DFT results

zinc thioindate, bismuth-on-zinc substitution (Bi_Zn) in a sheet, +1.2% in-plane biaxial strain, 1 in 4 substituted / PBE+D3(BJ) (remark: doubtful) / work function 3.85 eV
SnSiSe₄, free-standing 2D crystal / GGA-PBE / work function 5.60 eV
trigonal Te (P3221), (0001) surface, 4.0 Å film / HSE / work function 4.30 eV [measured: Te (P3121): work function = 4.7 eV (contact potential)]
ScPdZnAl (F-43m), (110) surface, 4.5 Å film / GGA-PBE / work function 3.86 eV